{"formula": "Si(111), with one OH on each top Si atom, after replacing 0.9 OH per nm² by Cl", "case": "1.15 nm² cell", "xc": "r2SCAN+rVV10", "mean net atomic charge (Bader) of added Cl with 1 Si neighbours [e]": -0.78, "average Cl-Si distance for added Cl with 1 bonded Si neighbors [angstrom]": 2.109}
{"formula": "pristine α-Al2O3(0001)", "case": "C atom (bonded to 2 C and 2 Co) of intact adsorbed dicobalt hexacarbonyl tert-butylacetylene, coverage 0.73 × 10¹⁴ cm⁻²", "xc": "HSE06 ΔSCF on r2SCAN+rVV10 geometries", "remark": "its lab check passed, but had no case like this; a bond of the surface opens", "C 1s core-level binding energy (CLBE, from the surface's pre-adsorption vacuum level, aligned to one measured peak) [eV]": 290.23}
{"formula": "F substituting for N in a stack of amorphous HfO2 sandwiched between TiN(001) electrodes", "case": "electrode plane in contact with the oxide, interface 1, first shell of 5 Ti, defect coverage 8.6×10¹³ cm⁻²", "xc": "PBEsol", "remark": "one site in one model; not checked against measurements", "E_f at the electrode's EF (F2 and N2 molecule references) [eV]": -1.82}
{"formula": "freestanding HfO2 membrane with (112) faces and 8 cation layers, derived from the tetragonal P42/nmc polymorph", "case": "Miller indices refer to a 3.6 × 3.6 × 5.2 Å cell, 1 O per 36 Å² cell on each surface replaced by 2 F each", "xc": "PBEsol on r2SCAN+rVV10 geometries", "remark": "not checked against measurements; the bare film is only metastable; it may have no barrier to the lower form; only metastable", "oxygen-to-fluorine substitution energy of the bare film per O replaced by 2 F (reactant HF, byproduct H2O, negative if favorable) [eV]": -3.187}
{"formula": "amorphous InGaZnO4 of low density (5.53 g/cm³)", "case": "O atom (bonded to 1 In, 1 Ga and 1 Zn; 3.95 Å from the defect) at an O vacancy with one H 3.2 Å away (charge -1; as H on metal; the missing O was bonded to 3 In and 1 Ga; the metals nearest to the vacant site are Zn at 1.4 Å, In at 1.8 Å, In at 2.3 Å, Ga at 3.0 Å and Ga at 3.5 Å)", "xc": "r2SCAN", "remark": "not checked against measurements; a learned potential made the glass; metals trap two of the electrons, and in HSE06 such forms are almost never as stable as charge +1; includes a lasting rearrangement of the glass; without the cell's charged background, about 0.2 eV higher per unit of positive charge; with the core hole its sign may differ", "O 1s binding energy shift in the initial-state approximation, relative to the O mean in the pristine film [eV]": 0.20, "defect-induced initial-state shift in the O 1s binding energy of the same atom [eV]": 0.32}
{"formula": "Ca-doped zincblende GaN (18.8% cation substitution) with charge-compensating vacancies on 6.25% of the N sites", "case": "cell and ions relaxed to zero stress, single Ga39Ca9N45 SQS cell", "xc": "r2SCAN", "remark": "not checked against measurements", "unit-cell edge length a [angstrom]": 4.628}
{"formula": "indium phosphide", "sg": "P63mc, no. 186", "case": "wurtzite-type, stretched along [10-10] with transverse and shear stresses relaxed to zero", "xc": "r2SCAN", "transverse strain ε_[-12-10] under an applied tensile strain of 15% [%]": -3.5, "transverse strain ε_[-12-10] under an applied tensile strain of 17.5% [%]": -3.7, "transverse strain ε_[-12-10] under an applied tensile strain of 18.4% [%]": -3.8, "transverse strain ε_[-12-10] under an applied tensile strain of 20% [%]": -3.8, "transverse strain ε_[-12-10] under an applied tensile strain of 22.5% [%]": -3.4}
{"formula": "MgZnSe2", "sg": "P-4m2", "case": "N on Se's site, an ordered alloy", "xc": "DD-RSH-CAM", "remark": "a lower state may be missing; a further charge may be stable; this method missed its lab check", "q_max (stable charge states) [e]": 3, "lowest stable defect charge state [e]": -1}
{"formula": "In-Ga-O in the amorphous phase (In:Ga at. ratio 1:1)", "case": "In atom (bonded to 6 O; to 7 O without the defect; 2.21 Å from the defect) at an O vacancy (charge 0; the missing O was bonded to 2 In and 2 Ga; nearest metals Ga at 1.3 Å, In at 1.9 Å, In at 2.2 Å, Ga at 2.6 Å and Ga at 3.6 Å)", "xc": "r2SCAN", "remark": "not checked against measurements; a learned potential made the glass; with the core hole its sign may differ", "In 1s binding energy shift in the initial-state approximation, relative to the In mean in the pristine film [eV]": 0.04, "defect-induced initial-state shift in the In 1s binding energy of the same atom [eV]": 0.25}
{"formula": "the intermediate in the aqueous cleavage of the Ge-Ge bond of Ge(GeH3)(OH)2-GeH3 (a cluster model of germanium) by HF", "case": "1 further explicit water, etchant at 1 mol/L, direct path with no adduct; at this point: with the bond broken and a new group on the center", "xc": "B3LYP-D4/C-PCM", "Ge–Ge distance to the leaving group [angstrom]": 4.112, "Ge–F bond distance (new bond) [angstrom]": 1.786, "new bond–leaving group bond angle [°]": 153}
{"formula": "bixbyite indium oxide", "sg": "Ia-3, no. 206", "case": "F_i–Mo_In, charge 0, spin 1, on the In site with 6 O at a mean 2.19 Å, about C1 symmetry, nucleus: Mo with 6 O at 1.96 to 2.17 Å and 1 F at 2.07 Å, part of the defect and with the most spin", "xc": "PBEsol on HSE06 geometries", "remark": "not checked against measurements", "eQV_zz/h for ⁹⁵Mo [MHz]": -3.95}
{"formula": "gas-phase reaction [BMe2(OAc)]2 → 2 BMe2(OAc)", "xc": "a collision-limit estimate on ωB97M(2)//PBE0-D3(BJ)", "remark": "not checked against measurements; at the collision or kT/h limit", "upper bound on log10(k∞/s⁻¹) at 200 °C": 13.0}
{"formula": "the aqueous oxidation of the Si-Ge bond of Si(OH)F2-GeH3 (a cluster model of SiGe) by HO2⁻", "case": "3 further explicit waters, etchant at 1 mol/L, multistep oxidation", "xc": "ωB97M-V/SMD//B3LYP-D4", "remark": "this method missed its lab check; another of the molecules may react from a side branch more easily; rough, as its top isn't a saddle; ωB97M-V's barriers for Ge and SiGe are far above those from measured etch rates", "activation free energy at 25 °C (largest rise from the reactants or any earlier minimum) [kJ mol⁻¹]": 47.3, "log10 of the reaction rate per bond in 1/s from the Eyring equation at 25 °C with 1 M etchant": 4.5}
{"formula": "niobium disilicide", "sg": "P6222, no. 180", "case": "Re_i migration", "xc": "optB86b-vdW on r2SCAN geometries", "remark": "not checked against measurements", "activation energy for migration in three dimensions [eV]": 1.41, "formation energy of the highest transition state for Re migration, referenced to bulk Re [eV]": 5.22}
{"formula": "gaseous InFCl", "case": "name: chlorofluoroindium", "xc": "binary-encounter-Bethe (BEB) theory on G0W0 levels//ωB97X-D3(BJ)", "remark": "not checked against measurements", "total electron-impact ionization cross section at 10 eV [Å²]": 0.0256, "total electron-impact ionization cross section at 12 eV [Å²]": 0.199, "total electron-impact ionization cross section at 15 eV [Å²]": 1.21, "total electron-impact ionization cross section at 20 eV [Å²]": 3.08, "total electron-impact ionization cross section at 30 eV [Å²]": 5.55, "total electron-impact ionization cross section at 50 eV [Å²]": 7.92}
{"formula": "cyclo[C(CH3)(SiI3)CHCHCHCH]* on Si-terminated HfSi(210) (b < c < a setting)", "xc": "rev-vdW-DF2", "remark": "this method missed its lab check on binding energies; an adsorbate has partly split; some starts fell apart, so it may be short-lived", "G_ads (harmonic), 10 Pa, 200 °C [eV]": -1.04, "G_ads (harmonic), 10 Pa, 300 °C [eV]": -0.74, "G_ads (harmonic), 10 Pa, 400 °C [eV]": -0.44}
{"formula": "NbCl5 + CH3CH2OH → Nb(CH3CH2O)Cl4 + HCl (gas-phase protonolysis)", "xc": "PBE0-D3(BJ)//ωB97X-D3(BJ)", "remark": "the same calculation in ωB97M-V missed its lab check on transition metals' reaction enthalpies", "ΔH_rxn at 298 K [kJ mol⁻¹]": -37.6}
{"formula": "Ti on Ga's site with added H near the interface of amorphous Al2O3 on β-Ga2O3(-201)", "case": "β-Ga2O3, 2.3 Å from interface 1", "xc": "HISS", "remark": "one site in one model; a metastable level in HSE06; its depth differs with its charge; not checked against measurements", "charge transition level (CTL) 0/-1 with the β-Ga2O3 VBM set to zero [eV]": 4.31}
{"formula": "amorphous Ga-Zn oxide (Ga:Zn = 1:5)", "case": "Zn atom (neighbours O at 1.96, 1.98 and 1.99 Å; H at 1.67 Å; nearest metal Zn at 2.96 Å; 1.67 Å from the defect) at interstitial H (charge -1; as H on metal; nearest metals Zn at 1.7 Å, Zn at 1.8 Å, Zn at 2.9 Å, Zn at 3.0 Å and Ga at 3.1 Å)", "xc": "HSE06 on r2SCAN geometries", "remark": "such values missed their lab check; a learned potential made the glass; usually not the lowest form at this charge", "C_Q(⁶⁷Zn) [MHz]": 15.0, "quadrupolar asymmetry parameter ηQ": 0.16}
{"formula": "the gas-phase ligand exchange InCl3 + GeH4 → InHCl2 + GeH3Cl", "xc": "transition-state theory with Eckart tunneling on ωB97M-V//ωB97X-D3(BJ)", "remark": "not checked against measurements", "log₁₀ of the rate coefficient in cm³ molecule⁻¹ s⁻¹ at 100 °C in the high-pressure limit": -24.7, "log₁₀ of the rate coefficient in cm³ molecule⁻¹ s⁻¹ at 200 °C in the high-pressure limit": -22.1, "log₁₀ of the rate coefficient in cm³ molecule⁻¹ s⁻¹ at 300 °C in the high-pressure limit": -20.4, "log₁₀ of the rate coefficient in cm³ molecule⁻¹ s⁻¹ at 400 °C in the high-pressure limit": -19.2}
{"formula": "4H-silicon carbide", "case": "H interstitial paired with substitutional vanadium on the Si site, 4H polytype, charge -2, spin 1, on the quasi-cubic site of Si, about Cs symmetry, nucleus: Si with 4 C at 1.82 to 1.91 Å, 3.08 Å from the atom with the most spin, mean of 2 alike", "xc": "DD-PBE0 on HSE06 geometries", "remark": "the isotropic part lacks core polarization", "A_iso(²⁹Si) [MHz]": -15.9, "b(²⁹Si) (A∥ = a + 2b) [MHz]": -0.80}
{"formula": "boron nitride", "sg": "F-43m, no. 216", "case": "H_i, total magnetic moment 1 μB for q = 0 and 0 μB for q = -1, metastable configuration at q = -1", "xc": "HISS", "remark": "such barriers missed their lab check, and real ones can be far lower", "classical activation energy for electron capture at charge 0, from the CC diagram [eV]": 0.02, "Marcus barrier for conduction-band electron capture by the 0 charge state [eV]": 0.01}
{"formula": "gaseous ZrH3Cl", "xc": "ωB97X-D3(BJ)", "net dipole moment [D]": 0.73}
{"formula": "single germanium vacancy near the boundary between SiO2 and (001) Si0.5Ge0.5 pseudomorphically strained to silicon", "case": "in the Si0.5Ge0.5, 4.9 Å away from interface 2, site bonded to 2 germanium and 2 silicon atoms", "xc": "TASK", "remark": "one site in one model; not converged with the cell's size; the same calculation in HSE06 missed its lab check", "Et − Ev (0/-1), Si0.5Ge0.5 [eV]": 0.05}